r2SCAN meta-GGA run on Ca2MgGa4Al3 (space group P-4m2, tetragonal) finished: imaginary dielectric function ε_2 (interband only) at 0.5 eV = 28, imaginary dielectric function ε_2 (interband only) at 0.75 eV = 21, imaginary dielectric function ε_2 (interband only) at 1 eV = 13, imaginary dielectric function ε_2 (interband only) at 1.25 eV = 20, imaginary dielectric function ε_2 (interband only) at 1.5 eV = 26, imaginary dielectric function ε_2 (interband only) at 2 eV = 30